Computed values

We ran r2SCAN+rVV10 on pseudomorphic Mo/W(100) (remark: this method missed its lab check on wetting; the slab's magnetism may be an artefact) and found that its formation energy per atom of monolayer 1 relative to the unstrained bulk metal (negative = wetting) is -0.55 eV, its formation energy per atom of monolayer 2 relative to the unstrained bulk metal is -0.01 eV, its formation energy per atom of monolayer 3 relative to the unstrained bulk metal is -0.03 eV, its Δγ for the first monolayer, bulk-metal reference is -0.88 J m⁻², its first-layer binding energy per atom with respect to isolated gas-phase atoms (positive if bound) is 6.54 eV and its ΔE_bury per atom (first ML beneath one substrate layer) is 0.50 eV.

We ran rev-vdW-DF2 on pseudomorphic Al on Ag(111) (remark: the same calculation in r2SCAN+rVV10 missed its lab check on wetting) and found that its formation energy per atom of monolayer 1 relative to the unstrained bulk metal (negative = wetting) is -0.09 eV, its formation energy per atom of monolayer 2 relative to the unstrained bulk metal is -0.05 eV, its formation energy per atom of monolayer 3 relative to the unstrained bulk metal is 0.03 eV, its Δγ for the first monolayer, bulk-metal reference is -0.21 J m⁻², its first-layer binding energy per atom with respect to isolated gas-phase atoms (positive if bound) is 3.44 eV and its ΔE_bury per atom (first ML beneath one substrate layer) is -0.04 eV.

When pseudomorphic Ni on Mo(100) is calculated with r2SCAN+rVV10 (remark: this method missed its lab check on wetting; the slab's magnetism may be an artefact), the formation energy per atom of monolayer 1 relative to the unstrained bulk metal (negative = wetting) is -0.32 eV, the formation energy per atom of monolayer 2 relative to the unstrained bulk metal is 0.05 eV, the formation energy per atom of monolayer 3 relative to the unstrained bulk metal is 0.32 eV, the Δγ for the first monolayer, bulk-metal reference is -0.52 J m⁻², the first-layer binding energy per atom with respect to isolated gas-phase atoms (positive if bound) is 5.17 eV and the ΔE_bury per atom (first ML beneath one substrate layer) is 0.69 eV.

When pseudomorphic Ag/Au(100) is calculated with DFT (PBEsol) (remark: the same calculation in r2SCAN+rVV10 missed its lab check on wetting), the formation energy per atom of monolayer 1 relative to the unstrained bulk metal (negative = wetting) is -0.08 eV, the formation energy per atom of monolayer 2 relative to the unstrained bulk metal is -0.03 eV, the formation energy per atom of monolayer 3 relative to the unstrained bulk metal is 0.01 eV, the Δγ for the first monolayer, bulk-metal reference is -0.15 J m⁻², the first-layer binding energy per atom with respect to isolated gas-phase atoms (positive if bound) is 3.16 eV and the ΔE_bury per atom (first ML beneath one substrate layer) is -0.10 eV.

We ran RPBE on pseudomorphic Os/Ir(100) (remark: the same calculation in r2SCAN+rVV10 missed its lab check on wetting) and found that its formation energy per atom of monolayer 1 relative to the unstrained bulk metal (negative = wetting) is 0.57 eV, its formation energy per atom of monolayer 2 relative to the unstrained bulk metal is 0.01 eV, its formation energy per atom of monolayer 3 relative to the unstrained bulk metal is 0.17 eV, its Δγ for the first monolayer, bulk-metal reference is 1.20 J m⁻², its first-layer binding energy per atom with respect to isolated gas-phase atoms (positive if bound) is 7.03 eV and its ΔE_bury per atom (first ML beneath one substrate layer) is -0.65 eV.

When pseudomorphic V/Ru(0001) is calculated with RPBE (remark: the same calculation in r2SCAN+rVV10 missed its lab check on wetting), the formation energy per atom of monolayer 1 relative to the unstrained bulk metal (negative = wetting) is 0.09 eV, the formation energy per atom of monolayer 2 relative to the unstrained bulk metal is -0.11 eV, the formation energy per atom of monolayer 3 relative to the unstrained bulk metal is 0.08 eV, the Δγ for the first monolayer, bulk-metal reference is 0.22 J m⁻² and the first-layer binding energy per atom with respect to isolated gas-phase atoms (positive if bound) is 4.74 eV.

When pseudomorphic Nb/Pt(111) is calculated with DFT (PBEsol) (remark: the same calculation in r2SCAN+rVV10 missed its lab check on wetting), the formation energy per atom of monolayer 1 relative to the unstrained bulk metal (negative = wetting) is -0.13 eV, the formation energy per atom of monolayer 2 relative to the unstrained bulk metal is 0.03 eV, the formation energy per atom of monolayer 3 relative to the unstrained bulk metal is 0.27 eV, the Δγ for the first monolayer, bulk-metal reference is -0.32 J m⁻² and the ΔE_bury per atom (first ML beneath one substrate layer) is -1.33 eV.

When pseudomorphic W/V(100) is calculated with r2SCAN+rVV10 (remark: this method missed its lab check on wetting; the slab's magnetism may be an artefact), the formation energy per atom of monolayer 1 relative to the unstrained bulk metal (negative = wetting) is 0.76 eV, the formation energy per atom of monolayer 2 relative to the unstrained bulk metal is 0.35 eV, the formation energy per atom of monolayer 3 relative to the unstrained bulk metal is 0.28 eV, the Δγ for the first monolayer, bulk-metal reference is 1.37 J m⁻², the first-layer binding energy per atom with respect to isolated gas-phase atoms (positive if bound) is 7.59 eV and the ΔE_bury per atom (first ML beneath one substrate layer) is -0.67 eV.

When pseudomorphic Ta on TiN(111) with 1 ML O in place of the next N layer is calculated with RPBE (remark: the same calculation in r2SCAN+rVV10 missed its lab check on wetting; an idealized termination), the formation energy per atom of monolayer 1 relative to the unstrained bulk metal (negative = wetting) is 1.43 eV, the Δγ for the first monolayer, bulk-metal reference is 2.97 J m⁻² and the first-layer binding energy per atom with respect to isolated gas-phase atoms (positive if bound) is 6.04 eV.

When a coherently strained Co film on bare TaC(100) is calculated with RPBE (remark: the same calculation in r2SCAN+rVV10 missed its lab check on wetting), the formation energy per atom of monolayer 1 relative to the unstrained bulk metal (negative = wetting) is 0.99 eV, the formation energy per atom of monolayer 2 relative to the unstrained bulk metal is -0.13 eV, the formation energy per atom of monolayer 3 relative to the unstrained bulk metal is 0.14 eV, the Δγ for the first monolayer, bulk-metal reference is 1.61 J m⁻² and the first-layer binding energy per atom with respect to isolated gas-phase atoms (positive if bound) is 3.36 eV.

We ran rev-vdW-DF2 on pseudomorphic Ru/Ag(100) (remark: the same calculation in r2SCAN+rVV10 missed its lab check on wetting) and found that its formation energy per atom of monolayer 1 relative to the unstrained bulk metal (negative = wetting) is 2.26 eV, its formation energy per atom of monolayer 2 relative to the unstrained bulk metal is -0.42 eV, its formation energy per atom of monolayer 3 relative to the unstrained bulk metal is 0.85 eV, its Δγ for the first monolayer, bulk-metal reference is 4.29 J m⁻², its first-layer binding energy per atom with respect to isolated gas-phase atoms (positive if bound) is 4.90 eV and its ΔE_bury per atom (first ML beneath one substrate layer) is -0.66 eV.

When pseudomorphic Ta on bare TaC(100) is calculated with r2SCAN+rVV10 (remark: this method missed its lab check on wetting), the formation energy per atom of monolayer 1 relative to the unstrained bulk metal (negative = wetting) is 0.82 eV, the formation energy per atom of monolayer 2 relative to the unstrained bulk metal is 0.03 eV, the formation energy per atom of monolayer 3 relative to the unstrained bulk metal is -0.28 eV, the Δγ for the first monolayer, bulk-metal reference is 1.32 J m⁻² and the first-layer binding energy per atom with respect to isolated gas-phase atoms (positive if bound) is 7.49 eV.

When pseudomorphic Ni/Ti(0001) is calculated with r2SCAN+rVV10 (remark: this method missed its lab check on wetting; the slab's magnetism may be an artefact), the formation energy per atom of monolayer 1 relative to the unstrained bulk metal (negative = wetting) is -0.13 eV, the formation energy per atom of monolayer 2 relative to the unstrained bulk metal is 0.76 eV, the formation energy per atom of monolayer 3 relative to the unstrained bulk metal is 0.56 eV, the Δγ for the first monolayer, bulk-metal reference is -0.28 J m⁻², the first-layer binding energy per atom with respect to isolated gas-phase atoms (positive if bound) is 4.98 eV and the ΔE_bury per atom (first ML beneath one substrate layer) is 0.14 eV.

We ran RPBE on pseudomorphic Ta on bare WC(0001), ending in W (remark: the same calculation in r2SCAN+rVV10 missed its lab check on wetting) and found that its formation energy per atom of monolayer 1 relative to the unstrained bulk metal (negative = wetting) is -0.02 eV, its formation energy per atom of monolayer 2 relative to the unstrained bulk metal is 0.08 eV, its formation energy per atom of monolayer 3 relative to the unstrained bulk metal is 0.11 eV, its Δγ for the first monolayer, bulk-metal reference is -0.05 J m⁻² and its first-layer binding energy per atom with respect to isolated gas-phase atoms (positive if bound) is 7.50 eV.

We ran DFT (PBEsol) on pseudomorphic Cu on graphene (remark: the same calculation in r2SCAN+rVV10 missed its lab check on wetting) and found that its formation energy per atom of monolayer 1 relative to the unstrained bulk metal (negative = wetting) is 0.91 eV, its formation energy per atom of monolayer 2 relative to the unstrained bulk metal is 0.17 eV, its formation energy per atom of monolayer 3 relative to the unstrained bulk metal is 0.00 eV, its Δγ for the first monolayer, bulk-metal reference is 2.79 J m⁻² and its first-layer binding energy per atom with respect to isolated gas-phase atoms (positive if bound) is 3.16 eV.

We ran DFT (PBEsol) on pseudomorphic Ir/Pd(110) (remark: the same calculation in r2SCAN+rVV10 missed its lab check on wetting) and found that its formation energy per atom of monolayer 1 relative to the unstrained bulk metal (negative = wetting) is 1.09 eV, its formation energy per atom of monolayer 2 relative to the unstrained bulk metal is -0.29 eV, its formation energy per atom of monolayer 3 relative to the unstrained bulk metal is 0.20 eV, its Δγ for the first monolayer, bulk-metal reference is 1.64 J m⁻², its first-layer binding energy per atom with respect to isolated gas-phase atoms (positive if bound) is 7.29 eV and its ΔE_bury per atom (first ML beneath one substrate layer) is -0.68 eV.

When pseudomorphic V on Cu(110) is calculated with DFT (PBEsol) (remark: the same calculation in r2SCAN+rVV10 missed its lab check on wetting), the formation energy per atom of monolayer 1 relative to the unstrained bulk metal (negative = wetting) is 1.11 eV, the formation energy per atom of monolayer 2 relative to the unstrained bulk metal is -0.09 eV, the Δγ for the first monolayer, bulk-metal reference is 1.98 J m⁻² and the ΔE_bury per atom (first ML beneath one substrate layer) is -0.51 eV.

We ran RPBE on pseudomorphic Ta/Pd(111) (remark: the same calculation in r2SCAN+rVV10 missed its lab check on wetting; the program warned about an electronic state; the slab's magnetism may be an artefact) and found that its formation energy per atom of monolayer 1 relative to the unstrained bulk metal (negative = wetting) is 0.35 eV, its formation energy per atom of monolayer 2 relative to the unstrained bulk metal is -0.01 eV, its formation energy per atom of monolayer 3 relative to the unstrained bulk metal is 0.23 eV, its Δγ for the first monolayer, bulk-metal reference is 0.83 J m⁻², its first-layer binding energy per atom with respect to isolated gas-phase atoms (positive if bound) is 7.12 eV and its ΔE_bury per atom (first ML beneath one substrate layer) is -1.18 eV.

We ran r2SCAN+rVV10 on pseudomorphic Mg/W(100) (remark: this method missed its lab check on wetting; the slab's magnetism may be an artefact) and found that its formation energy per atom of monolayer 1 relative to the unstrained bulk metal (negative = wetting) is -1.46 eV, its formation energy per atom of monolayer 2 relative to the unstrained bulk metal is 0.01 eV, its formation energy per atom of monolayer 3 relative to the unstrained bulk metal is 0.04 eV, its Δγ for the first monolayer, bulk-metal reference is -2.34 J m⁻², its first-layer binding energy per atom with respect to isolated gas-phase atoms (positive if bound) is 3.28 eV and its ΔE_bury per atom (first ML beneath one substrate layer) is 3.75 eV.

When pseudomorphic Os on Zr(0001) is calculated with rev-vdW-DF2 (remark: the same calculation in r2SCAN+rVV10 missed its lab check on wetting), the formation energy per atom of monolayer 1 relative to the unstrained bulk metal (negative = wetting) is 0.81 eV, the formation energy per atom of monolayer 2 relative to the unstrained bulk metal is 1.84 eV, the Δγ for the first monolayer, bulk-metal reference is 1.45 J m⁻², the first-layer binding energy per atom with respect to isolated gas-phase atoms (positive if bound) is 7.91 eV and the ΔE_bury per atom (first ML beneath one substrate layer) is -0.67 eV.

When pseudomorphic Cu on Fe(110) is calculated with RPBE (remark: the same calculation in r2SCAN+rVV10 missed its lab check on wetting), the formation energy per atom of monolayer 1 relative to the unstrained bulk metal (negative = wetting) is -0.17 eV, the formation energy per atom of monolayer 2 relative to the unstrained bulk metal is -0.01 eV, the formation energy per atom of monolayer 3 relative to the unstrained bulk metal is 0.05 eV, the Δγ for the first monolayer, bulk-metal reference is -0.48 J m⁻², the first-layer binding energy per atom with respect to isolated gas-phase atoms (positive if bound) is 3.21 eV and the ΔE_bury per atom (first ML beneath one substrate layer) is 0.49 eV.

When pseudomorphic Co/Nb(110) is calculated with rev-vdW-DF2 (remark: the same calculation in r2SCAN+rVV10 missed its lab check on wetting), the formation energy per atom of monolayer 1 relative to the unstrained bulk metal (negative = wetting) is 0.23 eV, the formation energy per atom of monolayer 2 relative to the unstrained bulk metal is 0.50 eV, the formation energy per atom of monolayer 3 relative to the unstrained bulk metal is 0.45 eV, the Δγ for the first monolayer, bulk-metal reference is 0.48 J m⁻², the first-layer binding energy per atom with respect to isolated gas-phase atoms (positive if bound) is 4.94 eV and the ΔE_bury per atom (first ML beneath one substrate layer) is 0.08 eV.

We ran DFT (PBEsol) on an epitaxial V film lattice-matched in plane to bare Ti-terminated TiN(111) (remark: the same calculation in r2SCAN+rVV10 missed its lab check on wetting; the slab's magnetism may be an artefact) and found that its formation energy per atom of monolayer 1 relative to the unstrained bulk metal (negative = wetting) is 0.66 eV and its Δγ for the first monolayer, bulk-metal reference is 1.37 J m⁻².

When pseudomorphic Ni/Rh(110) is calculated with DFT (PBEsol) (remark: the same calculation in r2SCAN+rVV10 missed its lab check on wetting), the formation energy per atom of monolayer 1 relative to the unstrained bulk metal (negative = wetting) is -0.08 eV, the formation energy per atom of monolayer 2 relative to the unstrained bulk metal is 0.25 eV, the Δγ for the first monolayer, bulk-metal reference is -0.13 J m⁻², the first-layer binding energy per atom with respect to isolated gas-phase atoms (positive if bound) is 5.54 eV and the ΔE_bury per atom (first ML beneath one substrate layer) is 0.33 eV.